Calculated properties

## hydroxylated monoclinic ZrO2(-111), with 4.5 bridging OH per nm², surface Zr atom (bonded to 6 O, and to Cl of the adsorbate; 1.7 Å below the adsorbate-free surface's top heavy atom; one of 2 alike) beside intact adsorbed SiCl4, coverage 0.75 per nm²
r2SCAN ΔSCF on r2SCAN+rVV10 geometries results
remark: its lab check passed, but had no case like this; partly dissociated, with a bond stretched by over 18%; a bond of the surface opens; less sure for a transition metal in a compound
XPS chemical shift of Zr 3d5/2 from the substrate component: 0.18 eV
initial-state part of BE(Zr 3d5/2) − BE(substrate Zr 3d5/2): 0.15 eV
final-state (screening) contribution to the Zr 3d5/2 binding energy shift from the substrate line: 0.03 eV

## Si(100)-p(2×2) (clean, buckled dimers), Zr atom (bonded to 4 N, and to 2 Si of the surface) of intact adsorbed Zr(NEtMe)4, adsorbed at a surface density of 0.42 × 10¹⁴ per cm²
r2SCAN ΔSCF on r2SCAN+rVV10 geometries results
remark: not checked against measurements; partly dissociated, with a bond stretched by over 18%; less sure, as electrons probably drifted into a level that the hole pulls down; less sure for a transition metal in a compound
core-level Zr 3d5/2 binding-energy shift (relative to Zr bonded to 4 N in gaseous Zr(NEtMe)4): 0.75 eV
final-state (screening) part of the Zr 3d5/2 shift (relative to Zr bonded to 4 N in gaseous Zr(NEtMe)4): -2.02 eV